* the reaction Si2H6* → SiH3SiH2* + H* on Si-terminated tetragonal WSi2(112) precovered with 9.6 Si per nm², 1.24 nm² cell: rev-vdW-DF2 (remark: not checked against measurements; the surface itself rearranges) energy change of the surface reaction, each species adsorbed on its own -0.75 eV
* loss of one H atom from adsorbed HCOOH to the Mo(110) surface, leaving HCOO* and H*, at a (CH₃)₃CN precoverage of 1.7 per nm², simulation cell of 1.75 nm² in the surface plane: RPBE//rev-vdW-DF2 (remark: not checked against measurements) energy change of the surface reaction, each species adsorbed on its own -1.24 eV